Computed values

orthorhombic PtSi, (001)-oriented surface, 6.0 Å slab | PBE | work function 4.7 eV; vs measured: PtSi (Pnma): work function = 5.4 eV (approximate mid-value of reported values)
Li4AgCuBi2 [R3m], neutral Ag on the Cu site, relative to the pure elements, supercell of 32 atoms | PBE | defect formation energy -0.3 eV